Calculated properties

With GFN1-xTB (tight binding), we obtain for Si2GeSn in P-4m2, tetragonal (+0.5% biaxial strain in the (110) plane) a total energy per atom referenced to zero strain of 0.375 meV/atom and a half-trace of the in-plane stress tensor (compression negative) of 0.473 GPa.
Calculations on Mo6PtAl in Pm-3, cubic (+2.25% uniaxial strain along [111]) with MACE-MPA-0 (machine-learned potential) yield a total energy per atom referenced to zero strain of 4.623 meV/atom and a uniaxial stress (+ tensile, − compressive) of 4.237 GPa.
Calculations on a sheet of MoW3Se8 (+2% biaxial strain in its plane) with GGA-PBEsol yield a total energy per atom referenced to zero strain of 10.78 meV/atom and a mean in-plane stress (σxx + σyy)/2 (negative in compression) of 2.759 N/m.
With rigid-ion Morse (force field), we obtain for Sn3GeO8 in P2 (+2% uniaxial strain along [010]) a total energy per atom referenced to zero strain of 3.595 meV/atom and a uniaxial stress (+ tensile, − compressive) of 5.110 GPa.
With GGA-PBEsol, we obtain for Cs2HgS2 in Pbam, orthorhombic (+2.4% biaxial strain in the (010) plane, other dimensions held) a total energy per atom referenced to zero strain of 4.024 meV/atom and a half-trace of the in-plane stress tensor (compression negative) of 0.742 GPa.
With SevenNet-0 (machine-learned potential), we obtain for CdTi2SnO6 in R3 (+5.4% shear strain between [0001] and [11-20]) a total energy per atom referenced to zero strain of 2.498 meV/atom and a shearing stress of 1.131 GPa.
With PBE+D3(BJ), we obtain for t-tellurium (+1.5% biaxial strain in the (10-10) plane, other dimensions held) a total energy per atom referenced to zero strain of 4.324 meV/atom and a half-trace of the in-plane stress tensor (compression negative) of 1.406 GPa.
With GGA-PBE, we obtain for rock-salt calcium sulphide (-1.2% biaxial strain in the (111) plane) a total energy per atom referenced to zero strain of 2.442 meV/atom and a half-trace of the in-plane stress tensor (compression negative) of -1.410 GPa.
With GGA-PBEsol, we obtain for GaBP2 in R3m, rhombohedral (-3% biaxial strain in the (0001) plane) a total energy per atom referenced to zero strain of 22.72 meV/atom and a half-trace of the in-plane stress tensor (compression negative) of -7.825 GPa.
With GGA-PBE, we obtain for a 2D form of Hf2TiS3Se3 (+2% biaxial strain in its plane) a total energy per atom referenced to zero strain of 7.762 meV/atom and a mean in-plane stress (σxx + σyy)/2 (negative in compression) of 1.638 N/m.
Calculations on Ag2Se in Fm-3m (+1.2% biaxial strain in the (001) plane) with PBE+D3(BJ) yield a total energy per atom referenced to zero strain of 0.104 meV/atom and a half-trace of the in-plane stress tensor (compression negative) of 0.128 GPa.
With GFN1-xTB (tight binding), we obtain for Ti4NbN5 in R-3m (+3% uniaxial strain along [0001]) a total energy per atom referenced to zero strain of 6.434 meV/atom and a uniaxial stress (+ tensile, − compressive) of 7.498 GPa.
Calculations on Bi2Te in P-3m1, trigonal (+1.5% biaxial strain in the (0001) plane) with GFN1-xTB (tight binding) yield a total energy per atom referenced to zero strain of 2.343 meV/atom and a half-trace of the in-plane stress tensor (compression negative) of 0.671 GPa.
With PET-OMat-S (machine-learned potential), we obtain for GaPSe4 in I-4, tetragonal (-1.2% biaxial strain in the (001) plane) a total energy per atom referenced to zero strain of 0.305 meV/atom and a half-trace of the in-plane stress tensor (compression negative) of -0.146 GPa.
With PET-OMat-S (machine-learned potential), we obtain for Nb2TiVO8 in C2/m, monoclinic (+4.5% shear strain between [010] and [001]) a total energy per atom referenced to zero strain of 5.405 meV/atom and a shearing stress of 3.515 GPa.
With GGA-PBE, we obtain for ScAlO3 in Cm (+1% biaxial strain in the (100) plane) a total energy per atom referenced to zero strain of 1.355 meV/atom and a half-trace of the in-plane stress tensor (compression negative) of 2.068 GPa.
With GFN1-xTB (tight binding), we obtain for InGa3N3Sb in P3m1 (+2% biaxial strain in the (0001) plane) a total energy per atom referenced to zero strain of 7.817 meV/atom and a half-trace of the in-plane stress tensor (compression negative) of 3.752 GPa.
With PET-OMAD-S (machine-learned potential), we obtain for TaNbN in Cm (+4.5% biaxial strain in the (001) plane, other dimensions held) a total energy per atom referenced to zero strain of 81.09 meV/atom and a half-trace of the in-plane stress tensor (compression negative) of 20.00 GPa.
Calculations on a sheet of WMoS4 (+1.5% uniaxial strain along a shortest lattice vector, other dimensions held) with GGA-PBEsol yield a total energy per atom referenced to zero strain of 2.625 meV/atom and a uniaxial stress as force per unit width (positive for tension) of 2.085 N/m.
With PET-OMAD-S (machine-learned potential), we obtain for SiGe7 in P-43m (+0.8% biaxial strain in the (111) plane) a total energy per atom referenced to zero strain of 1.369 meV/atom and a half-trace of the in-plane stress tensor (compression negative) of 1.199 GPa.
With MACE-MPA-0 (machine-learned potential), we obtain for MnFe2Pd3Ni6 in Pm, monoclinic (+0.75% uniaxial strain along [001]) a total energy per atom referenced to zero strain of 0.414 meV/atom and a uniaxial stress (+ tensile, − compressive) of 1.400 GPa.
With PET-OMAD-S (machine-learned potential), we obtain for Ga2NP in P3m1, trigonal (-3% biaxial strain in the (0001) plane) a total energy per atom referenced to zero strain of 19.32 meV/atom and a half-trace of the in-plane stress tensor (compression negative) of -6.929 GPa.
Calculations on GaAl7As4Sb4 in Cm, monoclinic (+3% biaxial strain in the (100) plane, other dimensions held) with GGA-PBEsol yield a total energy per atom referenced to zero strain of 20.23 meV/atom and a half-trace of the in-plane stress tensor (compression negative) of 3.934 GPa.
With SevenNet-l3i5 (machine-learned potential), we obtain for Mg3Zn2O5 in R-3m, rhombohedral (-3% uniaxial strain along [0001]) a total energy per atom referenced to zero strain of 6.598 meV/atom and a uniaxial stress (+ tensile, − compressive) of -7.022 GPa.